First-principles data

Pb5La2S8 in C2/m; r2SCAN+rVV10; formation energy: -1.2 eV per atom
Ga6AlTcSi8O28 in P1; r2SCAN; formation energy: -2.6 eV per atom
TcZn16P7N24 in Pm; r2SCANh; formation energy: -0.5 eV per atom
Ag7V8O24 in C2; r2SCAN; formation energy: -1.9 eV per atom
Al2MnB in Cmcm; r2SCAN; formation energy: -0.2 eV per atom
Sr3NaGeSe3 in I-43m; r2SCAN; formation energy: -1.8 eV per atom
AlCaBO4 in I-4; r2SCAN; formation energy: -3.1 eV per atom
CoNiZnGa5 in Pmn21; r2SCAN+rVV10; formation energy: -0.2 eV per atom
BeZnS2 in Pna2_1; HSE06; formation energy: -1.1 eV per atom
CrB-type RuTh; r2SCAN; formation energy: -0.5 eV per atom [experiment: formation enthalpy -121.8 kJ/mol (orthorhombic, 298 K)]
Hg2Zr2Hf3C2N2 in R-3m; r2SCAN; formation energy: -1.2 eV per atom
NdLaCs2Se4 in P2/m; r2SCAN+rVV10; formation energy: -2.1 eV per atom
NbTeSeI2 in P1; r2SCAN+D4; formation energy: -0.6 eV per atom
Hf4Au3K5O12 in C2/m; r2SCAN; formation energy: -2.4 eV per atom
LaMg8 in I4/mmm; r2SCAN; formation energy: 0.0 eV per atom
HfLaO3F in Cc; r2SCAN; formation energy: -3.9 eV per atom
AlTa4C3 MAX phase; r2SCAN; formation energy: -0.7 eV per atom
Be7C2N2 in Fd-3m; r2SCAN; formation energy: -0.6 eV per atom
CsAs2S3 in Pmmn; r2SCAN; formation energy: -0.6 eV per atom
Be4Hg14GdLiSe20 in P1; r2SCAN+rVV10; formation energy: -0.5 eV per atom
PaCsSb2 in P-3m1; r2SCAN+rVV10; formation energy: -0.6 eV per atom
AlGaIn2O6 in P-6m2; r2SCAN; formation energy: -2.3 eV per atom
Ca2Sr2Ba2H7Cl4F in Pmm2; r2SCAN; formation energy: -1.7 eV per atom
MgBiTlLi2Se4 in R3m; r2SCAN; formation energy: -1.0 eV per atom